First-principles data

## Fe₅Al₄Si (space group P4/mmm)
r²SCAN results
spontaneous volume magnetostriction ω_s relative to the non-magnetic state: 7.85 %
Σ_M: 5.47 %